- Ta at the Σ3 (111)[1-10] symmetric tilt grain boundary in bcc Mo, substituting for Mo, 5.82 solute atoms per nm²: LAK + Landauer transport (remark: the same calculation in r2SCAN missed its lab check on pure metals' clean boundaries; the solute hardly binds there; the solute's site lies off the boundary plane; the functionals differ widely on the added resistance; may not be converged) specific resistance added to the clean boundary's 0.090 fΩ m², specific resistance 0.897 fΩ m², mean electron reflection probability 51.0 %, Landauer conductance per area 0.5689 ×10¹⁵ S/m²
- C solute at the (20-21)[1-210] STGB in hcp Ru, interstitial, 4.18 solute atoms per nm²: PBEsol + Landauer transport (remark: the same calculation in r2SCAN missed its lab check on pure metals' clean boundaries; may not be converged) specific resistance added to the clean boundary's 0.046 fΩ m², specific resistance 0.518 fΩ m², mean electron reflection probability 43.7 %, Landauer conductance per area 0.8425 ×10¹⁵ S/m²